the intermetallic MnAu2Sn6 (001) surface [Immm] (14.3 Å film) was studied in r2SCAN (remark: doubtful), where its density of states within about 0.2 eV of the Fermi level equals 0.447 states/eV per atom. SrLiAgO2 [P-4m2] was studied in DD-r2SCANH, where its calculated band gap equals 3.71 eV. Within PBEsol, the neutral La_{i} defect in La8P3NTe4 [R-3m] (32-atom cell, from the pure elements) is found to have a formation energy of 2.85 eV. Within r2SCAN+rVV10, a (101) slab of titanium cobalt germanide (Ti4CoGe3) [I4/mcm] (6.6 Å film) (remark: doubtful: it includes the strain energy of another functional's geometry) is found to have a surface energy of 2.11 J/m². A (010) thin film of intermetallic LaCo2Zn5 (about 7 Å thick (on the ordered crystal's own axes)) was studied in PBEsol (remark: doubtful), where its density of states within about 0.2 eV of the Fermi level equals 0.599 states/eV per atom. the intermetallic SrAuSn2 (001) surface [Cmcm] (9.3 Å film) was studied in r2SCAN, where its density of states within about 0.2 eV of the Fermi level equals 0.432 states/eV per atom. Within LDA, Rb2K2OBr2 [I4/mmm] is found to have an elastic constant C33 of 42.56 GPa, an elastic constant C44 of 4.03 GPa, a Poisson's ratio (Hill average) of 0.311, a longitudinal speed of sound in a polycrystal of 3.224 km/s, a transverse speed of sound in a polycrystal of 1.687 km/s and an elastic Debye temperature of 180.6 K. Within r2SCAN, the neutral V_{Sb} defect in barium strontium antimonide (Ba3Sr2Sb3) [P6_3/mcm] (32-atom cell) is found to have a mean outward shift of the defect site's first shell of neighbours of 0.033 Å and a largest shift of a host atom of 0.180 Å.